Computed values

We ran PET-OMAD-S (machine-learned potential) on MgZnSSe (P-4m2, No. 115) (+3% biaxial strain in the (001) plane) and found that its V/N is 22.9 Å^3/atom.